Calculated properties

Within vdW-DF2, a monoclinic Ba1 Pt2 Sb2(110) slab (#12) (slab thickness = 14.3 Å) (remark: doubtful: it includes the strain energy of another functional's geometry) is found to have a surface energy per unit area of 0.36 J/m^2. Neutral Ag_{Cu} (14-fold site) in orthorhombic Ag2 Al8 Cu3 (#65) (relative to the pure elements, supercell of 26 atoms) was studied in r2SCAN meta-GGA, where its energy of formation equals 0.82 eV. Within HSE06 hybrid DFT, neutral V_{Zr} in cubic Cu1 Rh2 Zr1 (#225) (relative to the pure elements, supercell of 32 atoms) (remark: doubtful: it includes the strain energy of another functional's geometry) is found to have an energy of formation of 5.44 eV. triclinic Hg2 In3 Li3 S5 Se3 (#1) was studied in r2SCAN meta-GGA, where its formation enthalpy equals -0.89 eV per atom.